First-principles data

DFT (PBEsol) run on substitutional Sn–V_Ni pair diffusion along the Σ3 (111)[1-10] symmetric tilt grain boundary in CsCl-type NiAl (remark: not checked against measurements) finished: segregation energy of the defect from the NiAl lattice interior (negative = trapped at the boundary) = -2.04 eV
RPBE+D4 run on diffusion of the interstitial H along the coincidence interface of NiAl(110) with two sheets of graphene, supercell with 9:20 surface unit cells, rotation angle 30°, in-plane strains in graphene of 0.8% and -1.2% (remark: the same calculation in r2SCAN missed its lab check; an idealized interface) finished: segregation energy of the defect from the NiAl lattice interior (negative = trapped at the boundary) = -1.04 eV